Simulation summary

Si-terminated MnP-type RhSi(011) with Pt substituted for one Rh atom 0.8 Å below the surface, indices refer to a cell with b < a < c | BEEF-vdW on rescaled rev-vdW-DF2 geometries (remark: the same calculation in rev-vdW-DF2 missed its lab check on pure metals) | substitution energy (Pt taken from solid Pt, Rh returned to solid Rh): -0.04 eV | segregation energy (from the like site 3.3 Å deep, negative if this site is favored): -0.23 eV
amorphous Si40C44H60 (SiC:H, [H] = 42 at.%), one NO molecule, at the bottleneck of one simulation cell, centered 1.54 Å from the nearest atom of the unperturbed glass, shortest guest–host contact O···H 1.98 Å | r2SCAN on r2SCAN+rVV10 geometries (remark: not checked against measurements; the glass is a bond-switching model; the search can miss sites where the gas takes an electron or reacts; for the intact gas, which may also react with the glass) | barrier to permeation (highest point of the easiest path through the glass, relative to the free gas): 1.82 eV | barrier to diffusion (highest point of the easiest path through the glass, relative to the lowest site): 1.57 eV
LuNiGe (Pnma, orthorhombic), r2SCAN-relaxed structure, b < a < c | HSE06 | mean Fermi velocity: 6.04 ×10⁵ m/s
gas-phase reaction InCpCl2 → InCl2 + Cp | a collision-limit estimate on ωB97M(2)//PBE0-D3(BJ) (remark: not checked against measurements) | log10 of an upper bound on the high-pressure rate constant in s⁻¹ (200 °C): -5.3 | log10 of an upper bound on the high-pressure rate constant in s⁻¹ (300 °C): -0.9 | log10 of an upper bound on the high-pressure rate constant in s⁻¹ (400 °C): 2.2
a-InGaZnO4 model prepared by cooling at 270 K/ps, O atom (neighbours Zn at 1.88 Å (which has 4 O), Zn at 1.92 Å (4 O), Zn at 1.98 Å (4 O), Zn at 2.14 Å (5 O); 3.51 Å from the defect) at an O vacancy (charge 0; the missing O was bonded to 1 In, 1 Ga and 2 Zn; nearest metals Zn at 1.7 Å, Zn at 1.7 Å, Ga at 1.7 Å, In at 2.4 Å and In at 3.4 Å) | r²SCAN (remark: not checked against measurements; a learned potential made the glass; includes a lasting rearrangement of the glass; with the core hole its sign may differ) | initial-state O 1s binding-energy shift (relative to its element's mean in the defect-free film): -0.21 eV | initial-state O 1s binding-energy shift (relative to the same atom without the defect): -0.65 eV
substitutional nitrogen impurity (N_O) in an amorphous oxide of In and Ga in the atomic ratio 1:2, O site, originally CN = 3 with r(O–Ga) = 1.84, 1.88 Å and r(O–In) = 2.17 Å | HSE06 (remark: a learned potential made the glass; not checked against measurements, and a related check on crystals missed; a single hole may be bound too weakly; one site in one model) | transition level below conduction band (0/-1): 0.91 eV | transition level above valence band (0/-1): 1.86 eV
initially bare Ni(100), after adsorbing 1.0 H per nm², reaction H(g) → H(surface), 0.96 nm² cell | rev-vdW-DF2//r2SCAN+rVV10 (remark: r2SCAN+rVV10 missed its lab check) | mean reaction energy (from zero up to this coverage): -2.92 eV
B-doped layered hexagonal GaN (8.33% of cation sites, layers held flat), in-plane lattice fixed to that of wurtzite (0001) at 0% biaxial strain, one Ga44B4N48 special quasirandom structure | HSE06 on r2SCAN+rVV10 geometries (remark: not checked against measurements) | highest filled level relative to the wurtzite film's (aligned at the anions): -0.09 eV | lowest empty level relative to the wurtzite film's (aligned at the anions): -0.03 eV